{"formula": "In/Gd co-substituted wurtzite AlN with cation-site fractions of 8.33% In and 8.33% Gd", "case": "no applied stress, one quasirandom Al40In4Gd4N48 supercell, single-domain homogeneous reversal by way of the h-BN-type structure", "xc": "GGA-PBEsol", "remark": "the same calculation in r2SCAN+rVV10 missed its lab check; real films switch at far lower fields", "intrinsic coercive field from the maximum slope of the switching path, forward [MV/cm]": 28.2, "homogeneous-switching coercive field from the path's steepest slope, backward [MV/cm]": 27.8}
{"formula": "gaseous SbClBr2", "case": "name: dibromochloroantimony", "xc": "G0W0@ωB97X-D3(BJ)//ωB97X-D3(BJ)", "binding energy of occupied level 1, counted from the highest, with levels of like energy grouped [eV]": 10.2}
{"formula": "(2×1) O overlayer of 0.5 ML coverage on Mo(110), O in threefold hollows", "case": "one impact of a neutral 15 eV Ar atom, impact along the surface normal, aimed at 0.1 Å from the centre of the broadest gap between the top-lying atoms, b = 1.57 Å relative to Mo 0.1 Å below the top and b = 1.60 Å relative to Mo 0.1 Å below the top, slab at 0 K, at the peak of the force on the projectile", "xc": "r2SCAN meta-GGA", "remark": "not checked against measurements; one trajectory, not a mean", "PE vs. resting slab + distant projectile [eV]": 10.41}
{"formula": "single Sb adatom on uncoated GaAs(110)", "xc": "transition-state theory on PBEsol with r²SCAN+rVV10's prefactor", "remark": "the same calculation in r2SCAN+rVV10 missed its lab check on barriers", "jump rate per path along the easiest diffusion direction at 25 °C [s⁻¹]": 1.9e+07, "jump rate per path along the easiest diffusion direction at 100 °C [s⁻¹]": 1.9e+08, "jump rate per path along the easiest diffusion direction at 250 °C [s⁻¹]": 2.7e+09, "jump rate per path along the easiest diffusion direction at 400 °C [s⁻¹]": 1.2e+10}
{"formula": "gallium on the aluminum site near the interface of a-Al2O3 on a-InGa3Zn2O8", "case": "4.8 Å deep in the a-Al2O3 layer measured from interface 2, bonded to 5 O", "xc": "TASK", "remark": "one site in one model; shallow levels aren't counted", "charge state stable throughout the band gap of amorphous InGa3Zn2O8 [e]": 0.00}
{"formula": "free-standing (001) slab of tetragonal (P42/nmc) ZrO2 with 6 cation layers", "case": "4 adsorbed H2O per face per 26 Å² surface unit cell, indices based on a 3.6 × 3.6 × 5.2 Å unit cell", "xc": "r²SCAN+rVV10", "remark": "this method missed its lab check; the bare film is only metastable; it may have no barrier to the lower form; only metastable", "integral adsorption energy per H2O, starting from the uncovered film (negative for exothermic uptake) [eV]": -1.034}
{"formula": "non-crystalline In–Ga–Zn oxide with [In]:[Ga]:[Zn] = 1:4:1", "case": "Ga atom (bonded to 4 O; 3.18 Å from the defect) at an O vacancy holding two H (charge 0; as two H on metals; the missing O was bonded to 3 Ga; nearest metals Ga at 2.1 Å, Ga at 2.3 Å, Ga at 2.9 Å, Zn at 3.0 Å and Ga at 3.2 Å)", "xc": "HSE06 on r²SCAN geometries", "remark": "such values missed their lab check; a learned potential made the glass; includes a lasting rearrangement of the glass", "⁷¹Ga quadrupole coupling C_Q (eQV_zz/h) [MHz]": 33.8}
{"formula": "bare hexagonal La2O3(0001)", "case": "band of the umbrella of CH3 bonded to N (mixed with the antisymmetric deformation of CH3 bonded to N; 2 modes per cell) at the reacting site after the step SiMe3(NMe2) → SiMe3* + NMe2*, computational cell 1.2 nm² in area", "xc": "r²SCAN+rVV10", "remark": "such values missed their lab check in r2SCAN+rVV10; the product may have lower forms", "harmonic freq. (intensity-weighted avg.) [cm⁻¹]": 1419}